Calculated properties

Al(acac) adsorbed on Mo(321) (acac: acetylacetonate) was studied in optB88-vdW//rev-vdW-DF2 (remark: the same calculation in rev-vdW-DF2 missed its lab check), where its formation energy (against Al(s), CH4(g), H2O(g) and H2(g)) equals 0.56 eV.

adsorbed CH3C(C)CH on Ru(10-15) was studied in rev-vdW-DF2 (remark: this method missed its lab check), where its formation energy (against CH4(g) and H2(g)) equals 2.42 eV.

Within HISS, substitutional F at the O site in low-density amorphous InGaZnO4 (ρ = 4.75 g/cm³) (parent site O, CN = 3: Ga 1.83 Å, In 2.10 Å, In 2.21 Å, Fermi level: CBM, references: ½F2, ½O2) (remark: a learned potential made the glass; not checked against measurements; one site in one model) is found to have a formation energy (charge +1) of -0.19 eV.